AgInGeSe4 (I-4), holes | HSE06+SOC | peak relaxation-time-normalized power factor at 300 K with S at least 100 μV K⁻¹ in absolute value 12 ×10¹⁰ W/(m K² s)
CaRuO3 (Pnma) | r2SCAN | percentage lattice strain Δa/a at 1% volume dilatation 0.26 | per cent change in b-axis length for a unit-cell volume change of 1 per cent 0.33 | axial strain ε_c (%) at a volume strain of 1% 0.41